First-principles data

short-circuited thin-film capacitor of (001)-oriented P4mm PbTiO3 contacted by the VO2 planes of two SrVO3(001) electrodes, 17 cation planes thick, ending in PbO, cubic perovskite SrVO3 strained to fit the film, abrupt single-domain model, at the interface that the polarization points toward | r²SCAN+rVV10 (remark: not checked against measurements) | areal density of contacts from the film's Pb to the electrode's Sr 6.6 per nm² | shortest length of contacts from the film's Pb to the electrode's Sr 3.75 Å | mean length of contacts from the film's Pb to the electrode's Sr 3.75 Å